1. SrSn [Cmcm]: DFT (r2SCAN) density of states within about 0.2 eV of the Fermi level 0.399 states/eV per atom, mean Fermi velocity 4.120 10⁵ m/s, Drude plasma energy (mean over directions) 2.520 eV, resistivity times mean free path, ρλ (mean over directions) 41.15 10⁻¹⁶ Ω m²
2. 1T-NbTe2: vdW-DF2 density of states within about 0.2 eV of the Fermi level 0.822 states/eV per atom, mean Fermi velocity 3.353 10⁵ m/s
3. Sc2AgSn [Fm-3m]: DFT (LDA) density of states within about 0.2 eV of the Fermi level 1.103 states/eV per atom, mean Fermi velocity 1.888 10⁵ m/s, shear modulus (Hill average) 30.46 GPa, Young's modulus (Hill average) 82.54 GPa, elastic constant C11 109.2 GPa, elastic constant C12 87.66 GPa
4. TiVGe [I4/mmm], uniaxial [100] strain of +0.5%: hybrid DFT (HSE06) density of states within about 0.2 eV of the Fermi level 0.413 states/eV per atom, energy relative to the unstrained cell -0.041 meV/atom, uniaxial stress, positive in tension -0.097 GPa
5. Sr2CuGa3 [P-6m2]: MS-PBEl density of states within about 0.2 eV of the Fermi level 0.708 states/eV per atom
6. Ta2ZnAl [Amm2], (001) plane strained biaxially by +2%: hybrid DFT (HSE06) density of states within about 0.2 eV of the Fermi level 0.339 states/eV per atom, mean Fermi velocity 4.791 10⁵ m/s, energy relative to the unstrained cell 13.59 meV/atom, mean in-plane stress, positive in tension 6.486 GPa
7. Ru2CuAl [Pmmm]: DFT (r2SCAN) density of states within about 0.2 eV of the Fermi level 1.311 states/eV per atom, mean Fermi velocity 3.376 10⁵ m/s, Drude plasma energy (mean over directions) 6.715 eV, resistivity times mean free path, ρλ (mean over directions) 5.101 10⁻¹⁶ Ω m²
8. Hf2WN3 [Immm]: DFT (LDA) density of states within about 0.2 eV of the Fermi level 0.339 states/eV per atom
9. SrIn5 [P6/mmm], +3.38% shear strain between [11-20] and [0001]: DFT-PBEsol density of states within about 0.2 eV of the Fermi level 0.486 states/eV per atom, energy relative to the unstrained cell 1.678 meV/atom, shear stress 0.595 GPa
10. Ti5NbC3 [P31m]: hybrid DFT (HSE06) density of states within about 0.2 eV of the Fermi level 0.537 states/eV per atom
11. NbMoS3Se [P3m1], uniaxial [11-20] strain of +1.5%: r²SCAN+D3(BJ) density of states within about 0.2 eV of the Fermi level 0.485 states/eV per atom, energy relative to the unstrained cell 2.234 meV/atom, uniaxial stress, positive in tension 2.445 GPa
12. Ru2GeO [R3m]: WC density of states within about 0.2 eV of the Fermi level 0.776 states/eV per atom, mean Fermi velocity 2.767 10⁵ m/s